[r2SCAN meta-GGA] Ba₂Hf₃Nb₄O₁₅Sr₂ (P4/mmm, #123), metal: Ba: reduction potential vs. Ba = 0.83 V, Q_red (first step, Ba uptake) = 44 mAh/g, upper limit of the electrochemical stability window vs. Ba = 1.31 V, specific capacity for barium removal in the first oxidation step = 44 mAh/g